Simulation summary

formula  system  theory  remark  result
a-Si3N4 with 4.3 NH2/nm² and 4.3 NH/nm²  reaction N-H* + MoO2Cl2 → N-MoO2Cl* + HCl at a full inhibitor layer of butanoic acid (bound by nPrCOOH + NH2* → C4H7O2* + NH3; 4.3 per nm²), less one molecule per cell,, in-plane cell area 1.16 nm², pressure of the gas 10 Pa  transition-state theory on r²SCAN+rVV10  not checked against measurements; its edge-sharing tetrahedra may be unusually reactive; one patch of a glass that a learned potential made; the slab has a lower form; with estimated vibrations  Arrhenius parameter Ea for the rate constant from the adsorbed state at 400 °C 1.40 eV; log₁₀ of the Arrhenius prefactor for the surface reaction starting from the adsorbed state, in s⁻¹, at 400 °C 13.2; log10[k(400 °C)/s⁻¹] for the adsorbed precursor state reacting 2.7; base-10 logarithm of the reverse rate coefficient in s⁻¹ at 400 °C 10.8; log10 of the reactive sticking coefficient at 400 °C -8.6
a single Ti adatom on Ti(0001)  -  DFT (PBEsol)  the program warned about an electronic state  d_min(adatom–Ti) at the saddle point of the lowest-energy hopping path 2.51 Å; elevation above the unadsorbed surface's outermost atom at the activated state of the easiest hop 1.85 Å; adatom local spin magnetic moment, magnitude, by Hirshfeld analysis at the saddle of the minimum-barrier hop 1.06 μ_B